Q: What does r2SCAN give for Cu<sub>2</sub>GeMg (Pnma)?
A: The electron-phonon resistivity at 300 K is 35.7 μΩ·cm.

Task: estimate the r2SCAN result for SnP (tin monophosphide) (I4mm).
Answer: electron-phonon resistivity at 300 K 8.5 μΩ·cm

Task: estimate the r2SCAN result for GaLi<sub>2</sub>Pd (F-43m).
Answer: electron-phonon resistivity at 300 K 8.8 μΩ·cm

Q: What does r2SCAN give for Mg<sub>7</sub>N<sub>2</sub>Sc<sub>3</sub> (P-3m1)?
A: The electron-phonon resistivity at 300 K is 15.0 μΩ·cm.

Q: What does r2SCAN give for SbSn<sub>2</sub> (P-3m1)?
A: The electron-phonon resistivity at 300 K is 14.3 μΩ·cm.

Q: What does r2SCAN give for LiZn3 (R32)?
A: The electron-phonon resistivity at 300 K is 10.0 μΩ·cm.

Task: estimate the r2SCAN result for Pm2BiI2 (R-3m).
Answer: electron-phonon resistivity at 300 K 51.4 μΩ·cm

Task: estimate the r2SCAN result for NTi<sub>2</sub>Zn<sub>2</sub> (P-3m1).
Answer: electron-phonon resistivity at 300 K 25.2 μΩ·cm

Task: estimate the r2SCAN result for TaNb5InSb (Pmm2).
Answer: electron-phonon resistivity at 300 K 150.1 μΩ·cm

Q: What does r2SCAN give for GeNb<sub>2</sub> (Fddd)?
A: The electron-phonon resistivity at 300 K is 84.8 μΩ·cm.

Task: estimate the r2SCAN result for Al<sub>6</sub>Si<sub>2</sub>Zn (C2/m).
Answer: electron-phonon resistivity at 300 K 7.5 μΩ·cm

Q: What does r2SCAN give for Co<sub>3</sub>FeSi<sub>4</sub>Y<sub>2</sub> (C222)?
A: The electron-phonon resistivity at 300 K is 13.6 μΩ·cm.

Task: estimate the r2SCAN result for Nb<sub>2</sub>ZnZr<sub>2</sub> (I4/mmm).
Answer: electron-phonon resistivity at 300 K 46.3 μΩ·cm

Task: estimate the r2SCAN result for C<sub>6</sub>FSr (P6<sub>3</sub>/mmc).
Answer: electron-phonon resistivity at 300 K 8.6 μΩ·cm

Q: What does r2SCAN give for ScTi2VB8 (Fmmm)?
A: The electron-phonon resistivity at 300 K is 10.2 μΩ·cm.

Task: estimate the r2SCAN result for KHg (P-1).
Answer: electron-phonon resistivity at 300 K 44.6 μΩ·cm

Task: estimate the r2SCAN result for C<sub>7</sub>Ti<sub>8</sub> (Fm-3m).
Answer: electron-phonon resistivity at 300 K 27.0 μΩ·cm

Q: What does r2SCAN give for LiNi<sub>2</sub>P<sub>2</sub> (I4/mmm)?
A: The electron-phonon resistivity at 300 K is 20.9 μΩ·cm.

Q: What does r2SCAN give for Al<sub>7</sub>LiNi<sub>6</sub>Si<sub>2</sub>Tb<sub>2</sub> (Cmmm)?
A: The electron-phonon resistivity at 300 K is 13.4 μΩ·cm.

Q: What does PBEsol give for Au<sub>5</sub>K (P6/mmm)?
A: The electron-phonon resistivity at 300 K is 9.4 μΩ·cm.

Q: What does r2SCAN give for Mg<sub>6</sub>Pd<sub>3</sub>Sn (P-3m1)?
A: The electron-phonon resistivity at 300 K is 13.0 μΩ·cm.

Task: estimate the r2SCAN result for Mg<sub>11</sub>N (P-3m1).
Answer: electron-phonon resistivity at 300 K 11.8 μΩ·cm

Q: What does r2SCAN give for BBeNZr<sub>2</sub> (R-3m)?
A: The electron-phonon resistivity at 300 K is 12.3 μΩ·cm.

Task: estimate the r2SCAN result for HoNiZnSi2 (I-4m2).
Answer: electron-phonon resistivity at 300 K 11.9 μΩ·cm